First-principles data

HISS gives CsKPbF$_6$ (space group P3m1, No. 156) a V/N of 18.8 Å³/atom.
TASK gives CsNaS (space group P6$_3$/mmc, No. 194) (remark: doubtful) a hole effective mass (harmonic mean over directions) of 1.185 mₑ.